Crystal & Case & Method & Remark & Average bond length of OH coordinated to 2 cations on the positively polarized surface [Å] & Average QTAIM charge of OH with 2 cation neighbors at the surface with positive polarization charge [e] \\
\hline
vacuum-separated HfO2 (111) slab containing 6 cation planes and constructed from the non-centrosymmetric orthorhombic structure (space group Pca2_1) & polar axis c, 1×2 cell, with 2 × (OH⁻ added on the positive face and H⁺ added on the negative face) per 90 Å² cell & r2SCAN+rVV10 & not checked against measurements & 2.22 & -0.69 \\